Calculated properties

According to r2SCAN+rVV10, PbBa3O5 (P4/ncc, no. 130) has a heat of formation of -2.33 eV per atom. At the r2SCAN meta-GGA level, ordered Ta0.8Nb0.2C (I4/m, no. 87) shows a heat of formation of -0.68 eV per atom.